DFT results

Calculations on a surface Zr atom (bonded to 6 O, and to N of the adsorbate; 1.4 Å below the adsorbate-free surface's top heavy atom; one of 2 alike) beside intact adsorbed Zr(NEtMe)4 on hydroxylated monoclinic ZrO2(-111) surface (4.5 bridging OH/nm²) (coverage 0.75 per nm²) with r2SCAN on r2SCAN+rVV10 geometries (remark: a bond of the surface opens) yield a Bader charge of Zr (ground state) of 2.65 e, a Bader charge of Zr (with the core hole, counting its charge) of 2.67 e and a range of the initial-state Zr 3d5/2 shifts over the like atoms (highest less lowest) of 0.33 eV.